First-principles data

a free-standing (110) film of 8 cation layers cut from monoclinic (P21/c) HfO2, with 3 H2O taken up on each face per 38 Å² cell by one-shot HSE06 on r2SCAN+rVV10 orbitals and geometries (remark: not checked against measurements; sensitive to the arrangement of H; the k-mesh can miss a band edge) -> electron affinity E<sub>vac</sub> − E<sub>C</sub> (bulk E<sub>C</sub>, avg. of both faces) 1.10 eV
free-standing (111) slab of polar orthorhombic (Pca21) ZrO<sub>2</sub> with 5 cation layers, polar c direction, relaxed lateral lattice parameters, as-cut area basis, both faces bare by r2SCAN+rVV10 (remark: not checked against measurements; the k-mesh can miss a band edge) -> electron affinity χ of the positively poled surface, referenced to the bulk conduction band minimum 2.27 eV, χ (bulk CBM, P⁻ surface) 3.83 eV
free-standing (100) slab of polar orthorhombic (Pca21) Hf<sub>0.5</sub>Zr<sub>0.5</sub>O<sub>2</sub> with 6 cation layers, c as the polar axis, Hf layers alternating with Zr layers, each surface carrying 1 adsorbed H<sub>2</sub>O per 26 Å² by one-shot HSE06 on r2SCAN+rVV10 orbitals and geometries (remark: not checked against measurements; sensitive to the arrangement of H; the k-mesh can miss a band edge) -> electron affinity χ of the positively poled surface, referenced to the bulk conduction band minimum 2.13 eV, χ (bulk CBM, P⁻ surface) 2.34 eV